Task: estimate the HSE06 hybrid DFT result for the (10-2) surface plane of K2Mg(CO3)2·4H2O in P21/c (H termination above K, from the bulk band edges).
Answer: valence band maximum below the vacuum level 6.20 eV

Q: What does r2SCAN with HSE06 band edges give for a vacancy on the S sublattice in oldhamite (CaS) (in the growth that favours it most) (remark: further charges may be stable)?
A: The energy of formation for net charge +2 with the electron chemical potential at the VBM is -3.91 eV, the energy of formation for net charge +1 with the electron chemical potential at the VBM is -2.33 eV and the energy of formation for net charge 0 with the electron chemical potential at the VBM is 0.46 eV.

Task: estimate the r2SCAN with HSE06 band edges result for B vacancy in w-BN in P63mc (in the growth that favours it most).
Answer: energy of formation for net charge +3 with the electron chemical potential at the VBM 5.05 eV, energy of formation for net charge -2 with the electron chemical potential at the VBM 11.18 eV and energy of formation for net charge -3 with the electron chemical potential at the VBM 14.88 eV

Task: estimate the r2SCAN meta-GGA result for the (201) surface plane of Au4Pd in C2/m (Au4Pd termination above Au4Pd).
Answer: work function Φ 5.20 eV

Q: What does r2SCAN meta-GGA give for a neutral vacancy on the Zr sublattice in B2Co3Zr in R-3m (site 3a at 0 0 0, Zr-rich)?
A: The unrelaxed defect formation energy is 4.72 eV and the change in net magnetisation is 0.0 Bohr magnetons.

Q: What does r2SCAN meta-GGA give for the (100) surface of Cr3Si in Pm-3n (ending in Cr2Si over Cr and, on the other side, ending in Cr over Cr2Si)?
A: The average surface energy of the two slab faces is 2.37 J/m2 and the azimuthally averaged mean surface stress (tensile > 0) is -1.8 N/m.

Q: What does r2SCAN+rVV10 with HSE06 band edges give for a Sb antisite on the Ga site in CuAu-ordered GaSb0.5As0.5 (remark: further charges may be stable)?
A: The (2+/+) CTL above the VBM is 0.16 eV, the (2+/+) CTL below the CBM is 0.50 eV, the (+/0) CTL above the VBM is 0.44 eV and the (+/0) CTL below the CBM is 0.22 eV.

Task: estimate the r2SCAN meta-GGA result for the (100) surface plane of InIrY4 in F-43m (2 In termination above Y and, on the other side, 2 Ir termination above 2 Y).
Answer: average surface energy of the two slab faces 1.22 J/m2 and azimuthally averaged mean surface stress (tensile > 0) 0.6 N/m